DFT results

diamond cubic silicon in Fd$\bar{3}$m, S–vacancy pair (S$_\text{Si}$–V$_\text{Si}$), charge -1, spin 1/2, about Cs symmetry, nucleus: Si with 4 Si at 2.37 to 2.43 Å, 2.43 Å from the atom with the most spin, mean of 2 alike by PBEsol on HSE06 geometries (remark: not a gapped ground state in this method; sensitive to the k-mesh; rough, as it's sensitive to the k-mesh; the isotropic part lacks core polarization) → ²⁹Si isotropic hf coupling (A$_{xx}$ + A$_{yy}$ + A$_{zz}$)/3 -18.0 MHz, anisotropic HF interaction constant b for ²⁹Si (defined by A∥ = a + 2b) -2.56 MHz